First-principles data

Compound	Theory	Remark	φBn [eV]	φBp [eV]
Fm-3m HfN(100) on F-43m ZnS(110)	r2SCAN+rVV10 with HSE06 band edges	this method failed a lab check: a barrier's change between two metals on one substrate	1.23	2.18